- gas-phase reaction GeF4(NCMe) → GeF4 + MeCN, NCMe: acetonitrile: PBE0-D3(BJ) r(Ge-N), leaving ligand, reactant geometry 2.288 Å, overall Wiberg-Mayer bond order between the leaving ligand and the rest of the complex 0.27, relaxed force constant of the cleaved bond, before cleavage 21 N/m, Bader charge of the leaving ligand in the reactant 0.09 e, vertical bond dissociation energy, electronic energy only 72 kJ/mol